{"compound": "Si dangling bond (backed by two Si and one O) with added O near the interface of HfO2/SiO2 on Si(001)", "system": "0.6 Å into the Si from interface 1, the upper (001) face of Si against SiO2", "method": "HSE06 hybrid DFT", "remark": "one site in one model; the site was built around H, so may be tight; a lower structure may be missing; the passivant also bonds to other atoms; not checked against measurements", "binding energy of O relative to a free O atom (positive if bound), charge state -1 before and after binding [eV]": 6.69, "binding energy referenced to a single O atom in vacuum (n-type limit with E_F at the Si CBM, positive for exothermic binding) [eV]": 6.47}